Task: estimate the PBEsol result for RuLaSi2 [Cmcm] (compare: structure).
Answer: band gap in PBEsol 0.00 eV

Q: What does PBEsol give for NbV3O10 [P21] (compare: mixture)?
A: The band gap in PBEsol is 1.65 eV.

Task: estimate the PBEsol result for Ti2Ba25Cs2O28 [P4mm] (compare: mixture).
Answer: band gap in PBEsol 0.00 eV

Task: estimate the PBEsol result for Au2MoW2Si5 [Pmmn] (compare: mixture).
Answer: band gap in PBEsol 0.00 eV